First-principles data

La2CoNiCu2Si4 (space group P4mm), 1:1 superlattice by r2SCAN meta-GGA -> near-Fermi-level density of states (DOS, window half-width ≈ 0.4 eV) 0.501 states/eV per atom
Ti2Mo2GeSi (space group P4mm) by DFT (PBEsol) -> cell volume per atom 15 Å³/atom
Ru2NiAl (space group Fm-3m) by DFT (PBEsol) -> cell volume per atom 13 Å³/atom
VFeNiPt (space group P4/mmm), 1:1 superlattice by DFT (PBEsol) (remark: doubtful) -> cell volume per atom 12 Å³/atom
TaAu3Zn2 (space group P4/mmm) by DFT (PBEsol) -> cell volume per atom 16 Å³/atom
Ca2ZnCdP2 (space group P2/m), 2 + 2 superlattice by vdW-DF3-opt1 (remark: doubtful: it includes the strain energy of another functional's geometry) -> heat of formation -0.8 eV/atom
ordered Zr0.5Ti0.5S2 (space group P2/m) by TM (remark: doubtful: it includes the strain energy of another functional's geometry) -> heat of formation -1.5 eV/atom
LiBSe2 (space group I-42d) by r2SCAN+D4 -> strong optical absorption onset E_onset at 10 μm⁻¹ 4.192 eV, optical reflectivity at a wavelength of 589 nm 19.90 %, refractive index n (λ = 589 nm) 2.611, k at 589 nm 0.000, refractive index n (λ = 193 nm) 2.666, k at 193 nm 2.454